DFT results

VMo2B2 (P4/mbm, tetragonal) / hybrid DFT (HSE06) / density of states within about 0.2 eV of the Fermi level 0.331 states/eV per atom
PbSnTe2 (R3m, rhombohedral), ε_[1-100] = -1.2%, uniaxial / hybrid DFT (HSE06) / calculated smallest direct gap 1.354 eV / energy relative to the unstrained cell 0.584 meV/atom / uniaxial stress, positive in tension -0.444 GPa
Ba2PtSe (P4/mmm, tetragonal) / RS-DDH / calculated smallest direct gap 1.886 eV
HfThSi2O8 (I-4m2) / HSE06+BSE (remark: doubtful) / binding energy of the lowest direct exciton 1.026 eV / energy of the lowest bright exciton 5.755 eV / refractive index at 589 nm with excitons 1.981
HfZrNiS4 (Cm, monoclinic), (001) plane strained biaxially by +1% / DFT (r2SCAN) / longest distance from Hf to its first shell of neighbours 2.905 Å / strain normal to the (001) plane -0.545 %
AuAg3 (I4/mmm, tetragonal) / BEEF-vdW / calculated band gap 0.00 eV
Ir3P3I5Cl (P31m, trigonal) / rVV10 / volume 25.7 Å³ per atom
In4BP3Sb2 (Cm, monoclinic) / hybrid DFT (HSE06) / formation energy -0.12 eV per atom
TiGaB (P-6m2, hexagonal) / DFT (LDA) / elastic Debye temperature 630.1 K
CaSiF6 (Fm-3m, cubic) / DFT-PBEsol / bulk modulus 69 GPa
TiZnGa (P-6m2, hexagonal) / DFT (r2SCAN) / density of states within about 0.2 eV of the Fermi level 0.391 states/eV per atom / mean Fermi velocity 3.773 10⁵ m/s / Drude plasma energy (mean over directions) 3.332 eV / Drude plasma energy (in the basal plane) 2.048 eV / Drude plasma energy (along c) 4.992 eV / resistivity times mean free path, ρλ (mean over directions) 19.50 10⁻¹⁶ Ω m²
Te2Se (R3m, rhombohedral) / PBEsol on HSE06 bands with spin–orbit coupling / electron mobility at 300 K (mean over directions) 695.4 cm²/(V s) / electron mobility at 300 K (in the basal plane) 815.8 cm²/(V s) / electron mobility at 300 K (along c) 454.7 cm²/(V s) / electron mobility at 300 K (in the strained plane, on average) 815.8 cm²/(V s) / electron mobility at 300 K (normal to the strained plane) 454.7 cm²/(V s) / hole mobility at 300 K (mean over directions) 76.07 cm²/(V s)
CaTlInBr4 (Cm, monoclinic) / r²SCAN+rVV10 / electron effective mass 0.56 electron masses
InGa2BP4 (R3m, rhombohedral) / hybrid DFT (HSE06) / calculated band gap 0.86 eV
YPd2Al3 (P6/mmm, hexagonal) / DFT (r2SCAN) / volume 17.4 Å³ per atom
V2Mn3Al (Cmmm, orthorhombic) / DFT (r2SCAN) (remark: doubtful) / density of states within about 0.2 eV of the Fermi level 0.336 states/eV per atom / spin polarisation near the Fermi level 58.20 % / largest spin moment on one atom 3.141 μB